Computed values

At the optB88-vdW//rev-vdW-DF2 level, dissociation of adsorbed cyclo[CH(SiH3)CHCHCHCH] into adsorbed Cp and adsorbed SiH3 on Si-terminated C54-TiSi2(111) (remark: the same calculation in rev-vdW-DF2 missed its lab check) shows an Ea from the adsorbed reactant of 0.46 eV and a transition-state energy relative to the gas-phase reactant of -0.19 eV.
According to RPBE//rev-vdW-DF2, the splitting of surface-bound BO into adsorbed boron and oxygen atoms on Ru(10-15) (remark: the barrier may be too low, as DFT didn't follow the whole path) has an Ea from the adsorbed reactant of 1.62 eV.
At the RPBE//rev-vdW-DF2 level, the reaction CH2CHCH2* → CH2CCH2* + H* on Cu(111) shows an Ea from the adsorbed reactant of 1.72 eV.
At the r2SCAN+rVV10//rev-vdW-DF2 level, CH3C(CH)NC* → CH3C(C)NC* + H* on Ni(111) (remark: the same calculation in rev-vdW-DF2 missed its lab check) shows an Ea from the adsorbed reactant of 0.53 eV.
According to rev-vdW-DF2, the reaction cyclo[CH2CH2CHCHCH]* → CpH* + H* on Si-terminated TaSi2(10-12) (remark: this method missed its lab check) has an Ea from the adsorbed reactant of 1.03 eV.
According to r2SCAN+rVV10//rev-vdW-DF2, the reaction Al(CH3CH(CH3)O)I2* → AlI2* + CH3CH(CH3)O* on Al-terminated γ-TiAl(110) (remark: the same calculation in rev-vdW-DF2 missed its lab check; the slab's lower magnetic state isn't used) has an Ea from the adsorbed reactant of 0.90 eV and a transition-state energy relative to the gas-phase reactant of -2.11 eV.
At the optB88-vdW//rev-vdW-DF2 level, the SiCl2* → SiCl* + Cl* step on the Ni-terminated δ-Ni2Si(100) slab (axes b < a < c) (remark: the same calculation in rev-vdW-DF2 missed its lab check) shows an Ea from the adsorbed reactant of 0.09 eV and a transition-state energy relative to the gas-phase reactant of -2.47 eV.
At the optB88-vdW//rev-vdW-DF2 level, H loss from cyclo[C(CH2CH3)CH2CH2CH2CH2CH]* to the surface, giving cyclo[C(CH2CH3)CH2CH2CH2CHCH]* + H*, on Mo(321) (remark: the same calculation in rev-vdW-DF2 missed its lab check) shows an Ea from the adsorbed reactant of 0.30 eV and a transition-state energy relative to the gas-phase reactant of -1.60 eV.
At the optB88-vdW//rev-vdW-DF2 level, CHCO* → CHC* + O* on Rh(111) (remark: the same calculation in rev-vdW-DF2 missed its lab check) shows an Ea from the adsorbed reactant of 1.88 eV.
According to rev-vdW-DF2, the elementary step CH3C* → CH3* + C* on Al3Sc(111) with mixed Al/Sc termination (remark: this method missed its lab check) has an Ea from the adsorbed reactant of 1.72 eV.
According to optB88-vdW//rev-vdW-DF2, scission of surface-bound CCCCC into surface-bound CCC and C2 on Ir(211) (remark: the same calculation in rev-vdW-DF2 missed its lab check) has an Ea from the adsorbed reactant of 1.34 eV.
According to rev-vdW-DF2, Ir(CH2CHCH2)3* dissociation to Ir(CH2CHCH2)2(CH2CHCH)* + H* on Si-terminated IrSi(011) (cell axes ordered b < a < c) (remark: this method missed its lab check) has an Ea from the adsorbed reactant of 0.99 eV and a transition-state energy relative to the gas-phase reactant of -1.30 eV.
At the rev-vdW-DF2 level, the reaction Ru(chd)(CO)3* → Ru(chd)(CO)2* + CO* on Ru/Si-terminated CsCl-type RuSi(110) (chd: 1,3-cyclohexadiene) (remark: this method missed its lab check; DFT didn't follow the whole path; the saddle is mainly another motion than the bond's breaking) shows an Ea from the adsorbed reactant of 0.20 eV and a transition-state energy relative to the gas-phase reactant of -0.43 eV.
According to rev-vdW-DF2, the reaction (EtCp)* → cyclo[C(CHCH3)CHCHCHCH]* + H* on Si-terminated NiSi2(111) (remark: this method missed its lab check) has an Ea from the adsorbed reactant of 0.75 eV.
At the r2SCAN+rVV10//rev-vdW-DF2 level, Ta(CH3)3Cl2* → Ta(CH3)3Cl* + Cl* on the N-terminated ε-TaN(10-11) surface (remark: the same calculation in rev-vdW-DF2 missed its lab check; it probably has a faster way to split) shows an Ea from the adsorbed reactant of 0.23 eV and a transition-state energy relative to the gas-phase reactant of -3.57 eV.
According to rev-vdW-DF2, the reaction Mo((CH3)3CN)2(N(CH3)2)(NH3)* → Mo((CH3)3CN)2(NH3)* + N(CH3)2* on Mo/N-terminated β-Mo2N(001) (remark: this method missed its lab check; the program warned about an electronic state; the barrier may be too low, as DFT didn't follow the whole path) has an Ea from the adsorbed reactant of 0.94 eV.
At the r2SCAN+rVV10//rev-vdW-DF2 level, the reaction cyclo[CH2CHCHCHCHCH]* → C6H6* + H* on Si-terminated tetragonal MoSi2(112) (remark: the same calculation in rev-vdW-DF2 missed its lab check) shows an Ea from the adsorbed reactant of 0.74 eV.
According to rev-vdW-DF2, the reaction Al(N(CH3)2)(CH3)* → Al(N(CH3)2)* + CH3* on W(110) (remark: this method missed its lab check) has an Ea from the adsorbed reactant of 0.58 eV.
At the RPBE//rev-vdW-DF2 level, *Ti(NH)Br4 → *Ti(NH)Br3 + *Br on the N/Ti-terminated TiN(100) facet shows an Ea from the adsorbed reactant of 0.31 eV.
At the optB88-vdW//rev-vdW-DF2 level, the reaction Al(iPr-amd)Cl* → Al(iPr-amd)* + Cl* on Al-terminated θ-CuAl2(001) (iPr-amd: N,N'-diisopropylacetamidinate) (remark: the same calculation in rev-vdW-DF2 missed its lab check) shows an Ea from the adsorbed reactant of 0.56 eV.
At the RPBE//rev-vdW-DF2 level, *SiF2 → *SiF + *F on the Co/Si-terminated CoSi(100) facet shows an Ea from the adsorbed reactant of 0.88 eV and a transition-state energy relative to the gas-phase reactant of -0.84 eV.
According to optB88-vdW//rev-vdW-DF2, the reaction C2H5* → C2H4* + H* on Si-terminated TiSi(210) (axes b < c < a) (remark: the same calculation in rev-vdW-DF2 missed its lab check) has an Ea from the adsorbed reactant of 0.65 eV.